Compound, Symmetry, Case, Functional, Remark, Result
Ge3 Se4(010), "C2/m, no. 12", 7.4 Å film, HSE06, doubtful: this k-mesh is coarse for a metal, ionization potential 5.43 eV
Nb2CN, P-6m2, -, HSE06, -, density of states within about 0.4 eV of the Fermi level 0.394 states/eV per atom
palmierite-type strontium orthovanadate, -, "Sn-on-vanadium substitution (Sn(V)), 12.5% Sn", sX-LDA, doubtful: the cell's symmetry or starting geometry may have kept it from a lower structure, largest spin moment on one atom 0.802 μB
Cd3 S1 Se1 Te1(010), "Cc, no. 9", 7.5 Å film, r2SCAN+D4, -, calculated smallest direct gap 1.788 eV
chalcopyrite zinc tin phosphide, "I-42d, no. 122", "Cu-on-Zn substitution (CuZn), 1 in 8", r2SCAN, -, lattice constant a 5.615 Å; lattice constant c 11.35 Å; mean distance from the doped site to its 4 nearest neighbours 2.289 Å; change in volume per atom -0.970 %
Cr1 Cu2 Se4, "I-42m, no. 121", "2D slab, 3 layers", HISS, -, calculated smallest direct gap 1.295 eV
Cr5Mn, -, "(100) film, about 13 Å thick ({100} on the underlying cubic axes), with Mo for the outermost Cr", LDA, -, density of states within about 0.2 eV of the Fermi level 0.944 states/eV per atom
Al1 Au1 Ta1(001), "P4/nmm, no. 129", 8.7 Å film, r2SCAN, -, mean distance to the nearest neighbour 2.698 Å; distance between the film's outermost nuclei 6.805 Å; shortest distance between two atoms 2.678 Å